DFT results

r²SCAN predicts that monoclinic Ga3YN4 in Cm has a bulk modulus B of 158 GPa.